## Cu3Cd4 in I4/mmm
PBEsol results
minimum optical phonon frequency ω_min at the Γ point (imaginary modes negative): 44.32 cm^-1

## GaAgZn2Se4 in Amm2
PBEsol results
optical reflectivity at a wavelength of 589 nm: 26.59 %
real refractive index (589 nm): 2.991
optical constant k at λ = 589 nm: 0.606
real refractive index (193 nm): 1.966
optical constant k at λ = 193 nm: 2.286